According to HSE12s, LaZn2SbAs (P4/nmm, no. 129) has a calculated VBM–CBM gap of 0.00 eV.

At the HSE06 level, ordered ScP0.5Sb0.5 (P6_3/mmc, no. 194) (on the lattice of Sc2PBi) shows a calculated VBM–CBM gap of 0.00 eV.